Computed values

PBE+U run on Gd5Ga3B (P63/mcm) finished: net spin moment = 4.15 μ_B/atom